DFT results

Q: What does DFT (r2SCAN) give for IrRh3K4Se8 (space group R-3m, no. 166)?
A: The mean atoms-in-molecules (AIM) charge on K is 0.78 e, the mean atoms-in-molecules (AIM) charge on Rh is 0.36 e, the mean atoms-in-molecules (AIM) charge on Ir is 0.27 e and the mean atoms-in-molecules (AIM) charge on Se is -0.56 e.

Q: What does DFT (r2SCAN) give for Ag6ZnGa8 (space group R-3)?
A: The mean atoms-in-molecules (AIM) charge on Ag is -0.24 e, the mean atoms-in-molecules (AIM) charge on Zn is 0.34 e and the mean atoms-in-molecules (AIM) charge on Ga is 0.13 e.

Task: estimate the DFT (r2SCAN) result for CaRu4Si2 (space group Cmmm).
Answer: mean atoms-in-molecules (AIM) charge on Ca 1.39 e, mean atoms-in-molecules (AIM) charge on Ru -0.30 e and mean atoms-in-molecules (AIM) charge on Si -0.09 e

Task: estimate the DFT (r2SCAN) result for RhMnSrP2 (space group I-4m2, no. 119).
Answer: mean atoms-in-molecules (AIM) charge on Sr 1.44 e, mean atoms-in-molecules (AIM) charge on Mn 0.80 e, mean atoms-in-molecules (AIM) charge on Rh -0.39 e and mean atoms-in-molecules (AIM) charge on P -0.93 e

Task: estimate the r²SCAN+rVV10 result for C13H16O2 (space group P-1).
Answer: mean atoms-in-molecules (AIM) charge on C 0.14 e, mean atoms-in-molecules (AIM) charge on H 0.02 e and mean atoms-in-molecules (AIM) charge on O -1.09 e

Q: What does DFT (r2SCAN) give for AlSc2La (space group P4/mmm, no. 123)?
A: The mean atoms-in-molecules (AIM) charge on La is -0.18 e, the mean atoms-in-molecules (AIM) charge on Sc is 0.98 e and the mean atoms-in-molecules (AIM) charge on Al is -1.78 e.

Q: What does DFT (r2SCAN) give for Ir6RhMo (space group P-6m2, no. 187)?
A: The mean atoms-in-molecules (AIM) charge on Mo is 1.19 e, the mean atoms-in-molecules (AIM) charge on Rh is 0.16 e and the mean atoms-in-molecules (AIM) charge on Ir is -0.23 e.

Task: estimate the DFT (r2SCAN) result for La6Mg23Bi (space group Fm-3m).
Answer: mean atoms-in-molecules (AIM) charge on La 1.05 e, mean atoms-in-molecules (AIM) charge on Mg -0.20 e and mean atoms-in-molecules (AIM) charge on Bi -1.63 e